First-principles data

Task: estimate the r2SCAN+U result for gillespite II (FeBaSi4O10).
Answer: Si rms displacement from equilibrium along a, ⟨u_a²⟩^(1/2), at 298 K 0.076 Å, u_rms(Si) along b at 298 K 0.075 Å, rms vibrational amplitude of silicon in the c direction at 298 K 0.088 Å, O rms displacement from equilibrium along a, ⟨u_a²⟩^(1/2), at 298 K 0.116 Å, u_rms(O) along b at 298 K 0.116 Å and rms vibrational amplitude of oxygen in the c direction at 298 K 0.131 Å

Q: What does DFT (r2SCAN) give for tetragonal barium peroxide [I4/mmm]?
A: The rms vibrational amplitude of barium in the c direction at 298 K is 0.092 Å, the root-mean-square displacement of barium perpendicular to the c axis at 298 K is 0.085 Å, the rms vibrational amplitude of oxygen in the c direction at 298 K is 0.086 Å and the root-mean-square displacement of oxygen perpendicular to the c axis at 298 K is 0.122 Å.

Task: estimate the DFT (r2SCAN) result for SrGeOS2 [P212121].
Answer: Sr rms displacement from equilibrium along a, ⟨u_a²⟩^(1/2), at 298 K 0.121 Å, u_rms(Sr) along b at 298 K 0.112 Å, rms vibrational amplitude of strontium in the c direction at 298 K 0.135 Å, Ge rms displacement from equilibrium along a, ⟨u_a²⟩^(1/2), at 298 K 0.095 Å, u_rms(Ge) along b at 298 K 0.095 Å and rms vibrational amplitude of germanium in the c direction at 298 K 0.099 Å

Task: estimate the r2SCAN+rVV10 result for rhombohedral ZnMgTeSe [R3m].
Answer: rms vibrational amplitude of magnesium in the c direction at 298 K 0.127 Å, root-mean-square displacement of magnesium perpendicular to the c axis at 298 K 0.125 Å, rms vibrational amplitude of zinc in the c direction at 298 K 0.128 Å, root-mean-square displacement of zinc perpendicular to the c axis at 298 K 0.124 Å, rms vibrational amplitude of tellurium in the c direction at 298 K 0.111 Å and root-mean-square displacement of tellurium perpendicular to the c axis at 298 K 0.109 Å